First-principles data

[r2SCAN] francium rubidium mercury fluoride FrRbHgF4 (#107): energy offset between the first and second valence bands = 0.07 eV
[r2SCAN+rVV10] silver bismuth selenide Ag3BiSe3 (#161): energy offset between the first and second valence bands = 1.03 eV